Simulation summary

Q: What does PBEsol ΔSCF on HSE06 geometries give for the mean line of the regular As atoms inside the AlAs in a stack of AlAs grown pseudomorphically on GaAs(001) (remark: one small model of the interface; includes this model's interface dipole)?
A: The solid-minus-gas difference in arsenic 3d binding energy, taken from the top of the GaAs valence band for the solid and from the vacuum level for AsH3 gas is -8.02 eV.

Q: What does r2SCAN ΔSCF on HSE06 geometries give for the mean line of the regular As atoms inside the In0.5Ga0.5As in a stack of Al2O3/As-terminated In0.5Ga0.5As(001) (remark: one small model of the interface; the alloy is an ordered stand-in)?
A: The solid-minus-gas difference in arsenic 3d binding energy, taken from the top of the In0.5Ga0.5As valence band for the solid and from the vacuum level for AsH3 gas is -8.38 eV.